Computed values

4H-SiC in P6_3mc, C interstitial (C_i), μ_tot(q = +1) = 1 μB, μ_tot(q = 0) = 2 μB by DD-r2SCAN (remark: the spin is unsure) → mass-weighted displacement ΔQ between charge states +1 and 0 0.81 amu^½ Å, peak atomic displacement for the +1/0 charge-state pair 0.07 Å
bond-switching model of amorphous SiO2 at normal density, one N2 molecule, single-cell bottleneck in a ring containing 7 silicon and 7 oxygen atoms, center-to-nearest-atom distance 2.32 Å in the pristine glass, closest approach 2.53 Å between N and O by PBE0-D3(BJ) on r2SCAN+rVV10 geometries (remark: the same calculation in r2SCAN+rVV10 missed its lab check on average over such films; the glass is a bond-switching model) → overall permeation barrier along the optimal minimum-energy path (MEP) through the glass, referenced to the isolated gas species 1.10 eV, Ea for diffusion (highest transition state on the easiest route through the glass vs. the most stable site) 1.40 eV
the 180° domain wall on (21-30) in wurtzite AlN, an IDB* with a kink every 2½ cells, whose step moves those kinks, at +5% biaxial strain across the polar axis by r2SCAN+rVV10 → Al mean bond length (domain interior) 1.936 Å, average bond length of Al at the domain wall 1.934 Å, mean Al bond length at the transition state for domain-wall motion 1.941 Å
B–La pair (neutral atoms, isolated), lowest electronic state found, relative to the separated-atom limit by scalar-relativistic Hartree-Fock (remark: not checked against measurements) → interatomic potential at 0.15 Å 9274.5 eV, interatomic potential at 0.2 Å 5358.8 eV, interatomic potential at 0.25 Å 3317.4 eV, interatomic potential at 0.3 Å 2185.4 eV, interatomic potential at 0.35 Å 1521.5 eV, interatomic potential at 0.4 Å 1102.4 eV
Zr(OH)3-OZr(OH)3 + HF2⁻ + NH4⁺ reaction (aqueous, Zr-O cleavage, ZrO2 cluster model), microsolvated by 3 additional H2O, c(preassociated etchant) = 1 mol/L, entering ligand first adds to the metal center by PBE0-D3(BJ)/SMD//B3LYP-D4 (remark: this method missed its lab check; the change with temperature is unreliable; rough, as its top isn't a saddle; the metal has fewer neighbors than in many solids, so may react far more easily than its film; the metal may hold too few waters; ωB97M-V's barriers on metals are below measured ones; forms with a further bridge, which can be much lower, were left out) → log₁₀(k_TST/s⁻¹) per bond (80 °C, [preassociated etchant] = 1 M) 6.7
Ru in P63/mmc, Re on Ru's site at the coherent twin boundary on (10-12) by PBEsol on r2SCAN geometries (remark: not checked against measurements) → segregation energy at the smaller site in the fault plane (negative = bound) 0.010 eV
Y-substituted wurtzite GaN (16.7% cation-site substitution), (0001) film, equibiaxial strain +2%, one SQS realization (Ga40Y8N48), lowest unconstrained path found for polarization switching in 48 f.u. by HSE06 on r2SCAN+rVV10 geometries → theoretical band gap (at the transition state) 2.69 eV
ZnGaInO4 in P2/m, Al atom occupying a Zn lattice site adjacent to a vacancy on the In sublattice (Al_Zn–V_In), q = -2 defect on the In lattice site with d(In–O) = 2.15–2.21 Å (×6), Ga/Zn row-ordered model by r2SCAN (remark: such values missed their lab check) → initial-state O 1s BE shift vs. pristine bulk (one atom, 3.9 Å from defect center) -0.15 eV, initial-state O 1s BE shift vs. pristine bulk (one atom, 4.0 Å from defect center) -1.72 eV
monoclinic HfO2 in P2_1/c, Sr atom occupying a Hf lattice site (Sr_Hf), charge -2, atom: Hf with 7 O at 2.00 to 2.29 Å, 3.3 Å from the defect by r2SCAN → ground-state q_Bader(Hf) 2.62 e, shift in the QTAIM atomic charge of Hf from its value in the defect-free crystal -0.03 e
InP in F-43m, In-site B at the (111) ISF, defect charge of 0 by r2SCAN (VASP) (remark: not checked against measurements; no larger than its uncertainty) → change in the fault energy per 1% of sites (of the In sites, estimated for a dilute random solution) 0.1 mJ/m²
the aqueous cleavage of the B-O bond of B(OH)2-OPO(OH)2 (a cluster model of borophosphosilicate glass) by HF, 3 further explicit waters, etchant at 1 mol/L, associative path by ωB97M-V/SMD//B3LYP-D4 (remark: this method missed its lab check; the change with temperature is unreliable) → Δ‡G at 80 °C (greatest increase from the reactants or any preceding local minimum) 39.2 kJ/mol, log10 of the Eyring rate constant per bond (s⁻¹) at 80 °C and 1 M etchant 7.1
otherwise H-covered Ge(001) with a (2×1) reconstruction, reaction GeH3* + H* → GeH2* + H2(g) (elimination from an adsorbed fragment; the group's H leaves with the other site's H) at the two atoms of one dimer (Ge-GeH3 and Ge-H), surface supercell of 2.56 nm² by transition-state theory on rev-vdW-DF2//r2SCAN+rVV10 (remark: not checked against measurements; a lower path may exist; may be too high, as the path was followed without spin) → log k (base 10, s⁻¹), 300 °C -0.2, log k (base 10, s⁻¹), 400 °C 1.9, log k (base 10, s⁻¹), 500 °C 3.6
Si, Tc interstitial (Tc_i), μ_tot(q = +1) = 0 μB, μ_tot(q = 0) = 1 μB by HSE06 → (+/0) thermodynamic transition level above the valence band edge 0.62 eV, donor ionization energy (+/0) 0.52 eV
one Pt atom on free-standing monolayer 1T-SnS2 with one S vacancy in the upper face by HSE06+rVV10 on r2SCAN+rVV10 geometries (remark: not checked against measurements; from below, a trap on the path costs more to leave) → through-layer migration barrier for an atom landing on the upper face, relative to its landing site 1.59 eV, Ea for penetration of the sheet from below, from the landing site 1.13 eV
gas-phase dissociation BMe(AsH3) → BMe + AsH3 by ωB97M-V//ωB97X-D3(BJ) (remark: not checked against measurements; a ground state's spin is unsure) → bond dissociation energy at 0 K 0.01 eV
amorphous WO3 with 4.1 OH per nm² (a model of tungsten's native oxide), carrying the product of O-H* + MoO2Cl2 → O-MoO2Cl* + HCl, reaction MoO2Cl* + H2 → MoHO2* + HCl, supercell area of 1.46 nm² by r2SCAN+rVV10 (remark: one patch of a glass that a learned potential made; the precursor's own reaction is doubtful) → dTS(H–Cl) of the bond formed in the reaction 1.52 Å, dTS(Mo–H) of the bond formed in the reaction 1.84 Å, interatomic H–H distance at the TS for a bond that breaks 1.05 Å, Mo–Cl separation at the saddle point for the bond that breaks 2.76 Å, lower limit on the imaginary-mode wavenumber at the TS 394 1/cm, ZPE correction to ETS (reference: separated reactants) 0.08 eV
pseudomorphic Os on Rh(100), 3 monolayers by r2SCAN+rVV10 → electronic work function (EWF) 5.39 eV, d_min between first-ML atoms and substrate Rh 2.66 Å, atoms-in-molecules (AIM) charge per atom of the first layer 0.05 e, surface-layer spin moment per atom, magnitude, from Hirshfeld analysis 0.00 μB, d-band center (εd) of the topmost layer relative to EF -1.63 eV
unsupported 3-cation-layer ZrO2 (100) slab cleaved from the monoclinic P21/c phase, unpassivated by one-shot HSE06 on r2SCAN+rVV10 orbitals and geometries (remark: not checked against measurements) → surface energy γ (mean of both faces) 1.99 J/m2, E − E(bulk monoclinic P21/c) 1146.3 meV per cation
bare TiN(100) surface, Ru atom (in C8H10O2Ru; bonded to 6 C, and to Ti of the surface) of the adsorbed product of the step Ru(dmbd)(CO)3 → Ru(dmbd)(CO)2* + CO* (dmbd = 2,3-dimethylbutadiene), adsorption density 0.86 nm⁻² by RPBE ΔSCF on r2SCAN+rVV10 geometries (remark: its lab check passed, but had no case like this; its calibration, in a metal, may not carry over; the product may have lower forms; less sure for a transition metal in a compound) → binding energy Eb of the ruthenium 3d5/2 level with respect to the Fermi energy after calibration to one experimental line 280.45 eV
a free-standing (001) film of 2 cation layers cut from α-PbO2-type (Pbcn) GeO2, indexed on a 4.3 × 5.3 × 4.8 Å cell, bare by r2SCAN on r2SCAN+rVV10 geometries (remark: not checked against measurements) → E_rel of the parent bulk (ref. bulk rutile, P42/mnm) 108.8 meV per cation
In2O3 in the amorphous phase, In atom (bonded to 6 O; 3.85 Å from the defect) at an O vacancy holding one H (charge -1; as H on metal; the missing O was bonded to 3 In; nearest metals In at 1.4 Å, In at 1.9 Å, In at 2.3 Å, In at 3.1 Å and In at 3.8 Å) by HSE06 on r2SCAN geometries (remark: such values missed their lab check, which had only other elements; a learned potential made the glass; metals trap two of the electrons, and in HSE06 such forms are almost never as stable as charge +1) → ¹¹⁵In C_Q -304 MHz
amorphous indium gallium zinc oxide with an atomic ratio of In:Ga:Zn = 2:1:1, O atom (bonded to 3 In and 1 Ga; 3.67 Å from the defect) at an O vacancy holding two H (charge 0; as two H on metals; the missing O was bonded to 2 In and 2 Zn; nearest metals Zn at 2.0 Å, In at 2.1 Å, In at 2.2 Å, Zn at 2.5 Å and Zn at 3.4 Å) by LAK on r2SCAN geometries (remark: such values missed their lab check; a learned potential made the glass) → ¹⁷O NMR quadrupolar coupling parameter C_Q 3.19 MHz
gas-phase ion-pair formation e⁻ + Te(OH)(OMe) → Te(OMe)⁺ + OH⁻ + e⁻ by ωB97M-V//ωB97X-D3(BJ) (remark: not checked against measurements) → thermochemical threshold Eth(0 K) 9.47 eV
gaseous Y(OMe), name: methoxoyttrium by ωB97X-D3(BJ) → ZPVE 1.121 eV, lowest vibrational frequency in the harmonic approximation 125 1/cm, highest harmonic vibrational frequency 3106 1/cm
bare MgO(100) surface, surface O atom (bonded to 5 Mg, and to Si of the adsorbate; 0.2 Å above the adsorbate-free surface's top heavy atom) beside intact adsorbed SiF4, adsorption density 0.71 nm⁻² by HSE06 ΔSCF on r2SCAN+rVV10 geometries (remark: its lab check passed, but had no case like this) → EB(O 1s) (adsorbate-free surface E_vac = 0, calibrated to one experimental line) 536.20 eV, oxygen 1s core-electron binding energy shift (ΔCEBE) from the same level in the substrate 2.51 eV
F-exchanged β-Si3N4(0001) (initially 6.0 OH and 6.0 NH per nm², 0.7 OH per nm² replaced by F), reaction OH(surface) + 1/2 F2(g) → F(surface) + 1/2 O2(g) + 1/2 H2(g), cell area 1.50 nm² by RPBE//r2SCAN+rVV10 (remark: not checked against measurements; the starting surface has a lower form) → mean differential reaction energy over the range from zero to this coverage -0.76 eV
CH3CH2CH2C(ads) on Mo(110) by RPBE//rev-vdW-DF2 (remark: the same calculation in rev-vdW-DF2 missed its lab check) → ΔE_form (ref. CH4(g) and H2(g)) 3.06 eV
amorphous In-Ga oxide (In:Ga = 1:2), O atom (bonded to 3 Ga; 3.62 Å from the defect) at an O vacancy holding two H (charge +2; as one H on metal and a hydroxyl; the missing O was bonded to 4 Ga; nearest metals Ga at 1.8 Å, Ga at 2.0 Å, Ga at 2.2 Å, Ga at 2.2 Å and Ga at 3.3 Å) by HSE06 on r2SCAN geometries (remark: such values missed their lab check; a learned potential made the glass) → ¹⁷O NMR quadrupolar coupling parameter C_Q 6.24 MHz
the gas-phase dissociation GeOI → GeI + O by PBE0-D3(BJ)//ωB97X-D3(BJ) (remark: not checked against measurements) → bond dissociation energy at 0 K 4.06 eV
splitting of adsorbed Ta(NH)I2 into adsorbed TaNI2 and one hydrogen adatom on the nitrogen-terminated (10-11) plane of epsilon-phase TaN by harmonic transition-state theory on r2SCAN+rVV10//rev-vdW-DF2 (remark: the same calculation in rev-vdW-DF2 missed its lab check on barriers) → log10(kf/s⁻¹) at 200 °C 2.7, log10(kf/s⁻¹) at 300 °C 4.5, log10(kf/s⁻¹) at 400 °C 5.8, log10 kb (s⁻¹ per site, unit coverages) at 300 °C -2.1
HfBr4 adsorbed on the bare (110) facet of W, undissociated, 0.88 molecules/nm² by rev-vdW-DF2 (remark: the same calculation in r2SCAN+rVV10 missed its lab check; at best metastable, as a reacted form is lower in r2SCAN+rVV10) → energy of adsorption, negative when adsorption is favorable -3.23 eV
thermal atomic layer deposition of TaSi2 from TaF5, followed by SiHCl3 and then H2, on the Si-terminated TaSi2(10-12) surface, doses: 10 Pa for 2 s then 100 Pa for 10 s then 100 Pa for 10 s, with 5 s purges by a mean-field microkinetic model on RPBE//rev-vdW-DF2 (worse than guessing on published processes) (remark: this model missed its lab check; some by-products' volatility is assumed; saturation is unsure, as dense layers rebuild the surface; no growth of TaSi2; that may be false, as this functional puts deposition too far uphill) → net Si loading per cycle at T = 100 °C 0.00 atoms/nm², net Ta loading per cycle at T = 100 °C 0.00 atoms/nm², net Si loading per cycle at T = 200 °C 0.00 atoms/nm², net Ta loading per cycle at T = 200 °C 0.00 atoms/nm², net Si loading per cycle at T = 300 °C 0.00 atoms/nm², net Ta loading per cycle at T = 300 °C 0.00 atoms/nm²